Calculated properties

| Formula | Space group | Case | Theory | Remark | Result |
|---|---|---|---|---|---|
| amorphous In-Ga-Zn-O (In:Ga:Zn = 5:1:6) | - | metal atom (of those within 4 Å) whose 1s level changes most at an O vacancy (charge +2) | r2SCAN ΔSCF | not checked against measurements; a learned potential made the glass; without the cell's charged background, about 0.2 eV higher per unit of positive charge; some sites aren't minima in HSE06; some sites include a lasting rearrangement of the glass | site-averaged In 3d CLS (8 In sites, site BE minus mean In BE in the defect-free film) 0.32 eV; In 3d XPS binding-energy shift from the element's average in the defect-free film (lowest of 8 sites occupied by In) 0.02 eV; shift in In 3d core-electron binding energy (ΔCEBE) from the In average of the film without defects, maximum of 8 indium sites 0.52 eV; mean In 3d binding energy of the 4 sites bound to 4 O minus that of all In atoms in the defect-free film 0.37 eV; mean In 3d binding energy of the 3 sites bound to 5 O minus that of all In atoms in the defect-free film 0.31 eV |
| gas-phase reaction SiCl3(OCH2CF3) → SiCl3 + OCH2CF3 | - | - | r2SCAN-D4//PBE0-D3(BJ) | not checked against measurements | bond dissociation enthalpy, ΔH_298 450.8 kJ/mol |
| gas-phase dissociative electron attachment e⁻ + Ru(MeCp)(NH2) → Ru(NH2)⁻ + MeCp | - | - | PBE0-D3(BJ)//ωB97X-D3(BJ) | not checked against measurements; a ground state's spin is unsure | Eth (thermochemical, 0 K) 3.61 eV |
| amorphous SiO2 with 4.1 OH per nm² | - | tetrakis(dimethylamido)hafnium adsorbed on a full inhibitor layer of acetic acid (bound by AcOH + OH* → C2H3O2* + H2O; 3.4 per nm²), 1.45 nm² cell | transition-state theory on optB88-vdW//r2SCAN+rVV10 | not checked against measurements; one patch of a glass that a learned potential made; the slab has a lower form; with estimated vibrations | kB T² d ln k_des/dT for molecular desorption at 250 °C 1.15 eV; log10(k_des/s⁻¹) for molecular desorption at 150 °C 8.5; log10(k_des/s⁻¹) for molecular desorption at 250 °C 11.2; log10(k_des/s⁻¹) for molecular desorption at 350 °C 12.9 |
| a-Al₂O₃ with a surface OH coverage of 7.2 per nm² | - | tetrakis(dimethylamido)molybdenum adsorbed on a full inhibitor layer of aniline (bound by aniline + OH* → C6H6N* + H2O; 4.5 per nm²), 1.11 nm² supercell, gas pressure 10 Pa | transition-state theory on rev-vdW-DF2//r2SCAN+rVV10 | not checked against measurements; one patch of a glass that a learned potential made; the slab has a lower form; with estimated vibrations | lg θeq for molecular adsorption at 250 °C, with no reactions considered -10.0 |
| phosphosilicate glass with one P to eight Si (modelled as Si32P4O74) | - | reaction P-O + H2 → P-H + H-O of one molecule with one P-O bond, at one 1.58 Å bond picked for a low transition state, with the attacked P bonded to 4 O, and the leaving O to 1 P and 1 Si at an angle of 143° to the bond | r2SCAN+rVV10 | this method missed its lab check on reaction energies; the glass is a bond-switching model | ΔEr with respect to the isolated gas molecule and the empty glass host (exothermic if < 0) 0.00 eV |
| bare C54 TiSi₂(001) surface | - | reaction HfCp2Cl2 → Hf(C5H5)2Cl* + Cl* (HfCp2Cl2 = dichlorobis(cyclopentadienyl)hafnium), 1.57 nm² supercell, gas pressure 10 Pa | transition-state theory on optB88-vdW//r2SCAN+rVV10 | r2SCAN+rVV10 missed its lab check on sticking probabilities; the adsorbed molecule has a nearly broken bond; the slab has a lower form; with estimated vibrations | log10(k/s⁻¹) from the adsorbed state at 250 °C 7.8 |
| the aqueous cleavage of the Si-O bond of SiH3-OSiH3 (a cluster model of hydrogen silsesquioxane) by HF | - | 3 further explicit waters, etchant at 1 mol/L, associative path | ωB97M-V/C-PCM//B3LYP-D4 | this method missed its lab check | Gibbs energy of activation at 25 °C taken as the largest increase from the reactants or any preceding minimum 62.7 kJ/mol; log10 of the Eyring rate constant per bond (s⁻¹) at 25 °C and 1 M etchant 1.8 |
| rhombohedral lanthanum aluminate | R3̄c | Cu interstitial migration, path: the lowest for long-range travel, charge +1 | DFT (r2SCAN) | rough, as the host's stress is far from linear; a rival form or path lies close; an unconfirmed saddle; not checked against measurements | migration barrier at a hydrostatic volumetric strain of -1.5% 1.214 eV; migration barrier at a hydrostatic volumetric strain of +1.5% 1.074 eV; activation energy for migration under +2% biaxial strain in the (001) plane 0.953 eV |
| gas-phase dissociation InEt → In + C2H5 | - | - | ωB97M-V//ωB97X-D3(BJ) | not checked against measurements | bond dissociation energy at 0 K 1.93 eV |
| tetragonal (P42/nmc) ZrO2 with Cd on 9.38% of the cation sites and compensating vacancies on 4.69% of the O sites | - | stress-free, one quasi-random Zr29Cd3O61 cell | DFT (LDA) | not checked against measurements | average high-frequency dielectric constant ε∞ 5.47 |
| gaseous Si(nBu)Cl2 | - | name: butyldichlorosilicon | ωB97X-D3(BJ) | - | energy of zero-point vibrations 3.459 eV |
| gas-phase reaction MoOF4 + cyclo[OSiH2OSiH2] → MoO(OSiH2OSiH2F)F3 | - | second reactant: a molecular model of a siloxane ring of two Si; surface modeled: silica | ωB97X-D3(BJ) | the new group bends back onto the metal, which a surface may not allow | Mo···F separation in the product after cleavage of this bond 2.58 Å; Mayer bond order of the broken Mo-F bond in the product 0.15; length of the newly formed Mo–O bond in the product 1.85 Å; Mayer bond order of the product's new molybdenum–oxygen bond 0.95; length of the newly formed Si–F bond in the product 1.63 Å; Mayer bond order of the product's new silicon–fluorine bond 0.95 |
| hydroxylated bixbyite In₂O₃(111) surface with 3.4 bridging OH groups per nm² | - | surface In atom (bonded to 5 O; 1.3 Å below the surface's top heavy atom; one of 3 alike) | r2SCAN ΔSCF on r2SCAN+rVV10 geometries | - | In 3d5/2 core-level shift with respect to the substrate line 0.20 eV; ΔBE_initial(In 3d5/2) vs. substrate peak 0.12 eV; relaxation contribution to the In 3d5/2 chemical shift with respect to the substrate peak 0.08 eV |
| amorphous-phase InGaZnO₄ | - | Ga atom (neighbours O at 1.88, 1.89, 2.08 and 2.22 Å; H at 1.54 Å; nearest metal Zn at 2.90 Å; 1.54 Å from the defect) at interstitial H (charge -1; as H on metal; nearest metals Ga at 1.5 Å, Zn at 2.3 Å, Ga at 2.5 Å, Ga at 2.9 Å and Zn at 3.0 Å) | DFT (r2SCAN) | such values missed their lab check; a learned potential made the glass; the structure isn't a minimum in HSE06; usually not the lowest form at this charge | ⁷¹Ga C_Q -36.6 MHz; quadrupole asymmetry parameter η 0.40 |
| (0001) face of beta-Si₃N₄ with a mixed termination of 6.0 Cl and 6.0 NH per square nanometre | - | reaction aniline → NHPh* + H* (by N-H scission, opening one of the surface's Si-N bonds), supercell area of 1.50 nm² | optB88-vdW//r2SCAN+rVV10 | r2SCAN+rVV10 missed its lab check on barriers; a higher saddle may lie on the way | reaction barrier from the adsorbed state 2.75 eV; energy of the transition state with respect to the separated reactants 2.24 eV |
| c-boron nitride | - | As substitutional on B (AsB), electrically neutral | DFT (r2SCAN) | - | d(As–N) for the 3 closest N atoms 1.82 Å; As–N bond-stretching stiffness for each of the 3 N atoms closest to As 17.8 eV/Å²; distance between As and its 4th closest N neighbour 1.94 Å; spring constant along the line from arsenic to the 4th closest nitrogen atom 5.9 eV/Å² |
| sinoite (disilicon dinitride oxide) | - | B substitutional on Si (BSi) | DD-RSH-CAM | a lower state may be missing; a further charge may be stable; this method missed its lab check | highest thermodynamically stable charge state 1 e; lowest charge state that is stable -1 e |
| the gas-phase reaction MoOCl4 + cyclo[OSiH2OSiH2OSiH2OSiH2] → MoO(OSiH2OSiH2OSiH2OSiH2Cl)Cl3 | - | second reactant: a molecular model of a siloxane ring of four Si; surface modeled: silica | PBE0-D3(BJ)//ωB97X-D3(BJ) | not checked against measurements; the new group bends back onto the metal, which a surface may not allow | 298 K reaction enthalpy -33.9 kJ/mol |
| Ru (ruthenium) | P6₃/mmc | Ni substituting for Ru at the (101̄2) coherent twin boundary | PBEsol on r2SCAN geometries | not checked against measurements; the reference site may not be converged | E_seg at the tighter in-plane site of the fault, negative for binding -0.507 eV |
| otherwise H-covered 4H-SiC(000-1) | - | reaction H2(g) + Cl* → H* + HCl(g) (exchange with a surface group; the two bonds swap partners) at a surface C atom, a neighbouring C bears H, 0.98 nm² cell | r2SCAN+rVV10 | - | R(H-C) in the transition-state geometry, new bond 2.23 Å; R(H-Cl) in the transition-state geometry, new bond 2.03 Å; transition-state interatomic distance of the H–H bond broken in the reaction 0.79 Å; TS bond length of the C–Cl bond that is cleaved 3.31 Å; lower bound on the size of the imaginary frequency along the reaction coordinate at the TS 738 cm-1 |
| Lu_Ga at the 180° (213̄0) domain wall in wurtzite GaN | - | IDB* model, kink interval 2½ cells, step mechanism: kink motion, charge: 0, wall area per defect: 87 Å² | r2SCAN+rVV10 | not checked against measurements | defect–domain-wall binding energy (positive = attractive) 0.103 eV; energy difference between the two domains (absolute value) 0.000 eV |
| a-SiOCN containing 11 at.% H (Si₄₀O₄₀N₁₈C₁₀H₁₄ cell) | - | reaction Si-C + NH3 → Si-NH2 + H-C of one molecule with one Si-C bond, one bond chosen as representative, 1.84 Å long, coordination 1 O + 3 C at the attacked Si and 2 H + 2 Si at the leaving C, angles to the bond at that C 105°, 109°, 114° | PBE0-D3(BJ) on r2SCAN+rVV10 geometries | barely checked against measurements; the glass is a bond-switching model; probably about 0.2 eV too low, to judge by coupled cluster on molecules | transition state energy ETS (referenced to the free gas and pristine glass) 2.57 eV |
| the gas-phase reaction LaCl2(NH2) → LaCl2 + NH2 | - | - | CCSD(T)//PBE0-D3(BJ) | not checked against measurements | bond dissociation enthalpy, ΔH_298 410.7 kJ/mol |
| single Ir atom adsorbed on Ir(110) | - | - | transition-state theory on PBEsol | the same calculation in r2SCAN+rVV10 missed its lab check on barriers; the prefactor is assumed, and may be tenfold off | rate per path of the adatom exchange mechanism with a surface-layer atom at 25 °C 1.2e-06 s⁻¹; rate per path of the adatom exchange mechanism with a surface-layer atom at 100 °C 0.0049 s⁻¹; rate per path of the adatom exchange mechanism with a surface-layer atom at 250 °C 62 s⁻¹; rate per path of the adatom exchange mechanism with a surface-layer atom at 400 °C 12000 s⁻¹ |
| amorphous In-Ga-Zn-O (In:Ga:Zn = 2:1:2) | - | O atom (bonded to 2 Ga and 2 Zn; 2.53 Å from the defect) at interstitial H (charge -1; as a hydroxyl; nearest metals Zn at 2.4 Å, Ga at 2.5 Å, Ga at 2.6 Å, In at 2.8 Å and Ga at 2.8 Å) | HSE06 on r2SCAN geometries | such values missed their lab check; a learned potential made the glass; the structure isn't a minimum in HSE06; it may ionize in a larger cell; metals trap two of the electrons, and in HSE06 such forms are almost never as stable as charge +1; includes a lasting rearrangement of the glass | ¹⁷O quadrupole coupling C_Q (eQV_zz/h) 2.73 MHz |
| amorphous In-Ga-Zn-O (In:Ga:Zn = 1:3:6) | - | O atom (neighbours Ga at 1.83 Å (which has 4 O), Zn at 1.97 Å (4 O), Zn at 2.10 Å (4 O), Zn at 2.25 Å (5 O); 2.92 Å from the defect) at an O vacancy (charge +1; the missing O was bonded to 1 Ga and 3 Zn; nearest metals Zn at 1.7 Å, Zn at 1.7 Å, Zn at 2.5 Å, Ga at 2.8 Å and Zn at 3.1 Å) | HSE06 on r2SCAN geometries | a learned potential made the glass; this form is never the stable one in HSE06 | s-orbital spin population in the atom's PAW sphere 0.006 electrons; atomic p spin population (PAW sphere) 0.032 electrons |
| bare NiAl(110) | - | Br atom (bonded to Ti, and to Al of the surface; one of 4 alike) of intact adsorbed TiBr4, coverage 1.08 per nm² | r2SCAN+rVV10 | - | Br-Ti bond distance 2.53 Å; length of the Br-Al bond to the substrate 2.62 Å; height relative to the topmost heavy atom of the surface before adsorption 2.7 Å |
| freestanding (1̄01)-oriented monoclinic Hf₀.₅Zr₀.₅O₂ (P21/c) thin film with a thickness of 3 cation layers | - | alternating Hf and Zr planes, bare surfaces | r2SCAN+rVV10 | not checked against measurements; the film left that phase as it relaxed, and what it became depends on the search | ECN of cation layer 1 from each surface, averaged over the two sides 5.1; ECN of cation layer 2 from each surface, averaged over the two sides 6.7 |
| monoclinic hafnium oxide | - | Ti–O complex (Ti_Hf–Oᵢ), energetically preferred configuration in each charge state | hybrid DFT (HSE06) | not checked against measurements | (0/−2) defect level above the top of the valence band 2.39 eV; ∂(ε(0/-2) − E_VBM)/∂P -2 meV/GPa; pressure coefficient of the (0/-2) transition level relative to the conduction band, as depth below the CBM 3 meV/GPa |
| gas-phase reaction Pt(CH3)2(CO)2 → Pt(CO)2 + C2H6 | - | - | transition-state theory on CCSD(T)//PBE0-D3(BJ) with Lindemann falloff | the same calculation in ωB97M-V missed its lab check on main-group rates | base-10 logarithm of the reaction rate constant in s⁻¹ at 300 °C in N₂ at 100 Pa -5.2 |
| amorphous In-Ga-Zn oxide (In:Ga:Zn = 2:1:1) | - | O atom (bonded to 1 In, 1 Ga and 1 Zn at 1.94 to 2.06 Å), defect-free, quenched sample 1 | HSE06 on r2SCAN geometries | such values missed their lab check; a learned potential made the glass | ¹⁷O quadrupole coupling C_Q (eQV_zz/h) 4.78 MHz |